DFT results

Within r2SCAN+rVV10, I2 O1 Sr2 in #72 (temp. 300 K) is found to have a lattice thermal conductivity within one 100 nm grain (a) of 0.51 W/(m K), a lattice thermal conductivity within one 100 nm grain (b) of 0.62 W/(m K) and a lattice thermal conductivity within one 100 nm grain (c) of 1.5 W/(m K).
Within HSE06 + SOC, electron transport in Ba1 Cu1 La1 Se1 Te2 in #63 is found to have a Seebeck coefficient at 300 K (doping 1e+18 per cm³) of -401 μV/K, a Seebeck coefficient at 300 K (doping 1e+19 per cm³) of -210 μV/K and a Seebeck coefficient at 300 K (doping 1e+20 per cm³) of -67 μV/K.